{"compound": "V2Rh", "space_group": "Fd-3m, No. 227", "method": "r²SCAN", "minimum optical phonon frequency ω_min at the Γ point (imaginary modes negative) [cm-1]": 128.1}
{"compound": "HfZrPd3Ag", "space_group": "Imm2, No. 44", "method": "HSEsol", "calculated band gap [eV]": 0.00}
{"compound": "ordered In0.25Al0.75P", "space_group": "Cm, No. 8", "method": "optB86b-vdW", "remark": "doubtful: it includes the strain energy of another functional's geometry", "E_f [eV/atom]": -0.53}
{"compound": "cesium hexafluoroosmate(V) (CsOsF6)", "space_group": "R-3, No. 148", "system": "+1.5% uniaxial strain parallel to [1-100]", "method": "r²SCAN0", "calculated band gap [eV]": 5.02}
{"compound": "CuAlGe2O6", "space_group": "R3, No. 146", "system": "at p = 8 GPa", "method": "HSE06", "calculated band gap [eV]": 2.12}
{"compound": "PbGeSi8", "space_group": "R3m", "method": "PET-MAD-S 1.6 (machine-learned potential)", "incompressibility [GPa]": 74}
{"compound": "Ni2AgZn", "space_group": "P4/mmm", "method": "RPA@r²SCAN", "E_f [eV/atom]": 0.01}
{"compound": "HfTi2MoN4", "space_group": "P3m1, No. 156", "method": "r²SCAN", "remark": "doubtful", "ab-plane electron-phonon resistivity at 300 K [uOhm cm]": 106.7, "300 K lattice-scattering resistivity along c [uOhm cm]": 103.9, "electron-phonon coupling constant λ": 1.112, "mean free path le of conduction electrons at 300 K [nm]": 1.355}
{"compound": "NiAs-type IrSn", "space_group": "P63/mmc, No. 194", "system": "at p = 6 GPa", "method": "GAM", "minimum optical phonon frequency ω_min at the Γ point (imaginary modes negative) [cm-1]": 112.8}
{"compound": "B2AsP", "space_group": "Cm, No. 8", "method": "HSE06", "remark": "doubtful: it includes the strain energy of another functional's geometry", "enthalpy of mixing ΔH_mix from the P63mc end members BP and BAs [meV atom⁻¹]": 15.87}
{"compound": "RuNi4Al5", "space_group": "P4/mmm, No. 123", "method": "PBEsol", "volume [Å^3/atom]": 12.1}
{"compound": "Sr2PdIn3", "space_group": "Cm", "method": "PBEsol", "incompressibility [GPa]": 48}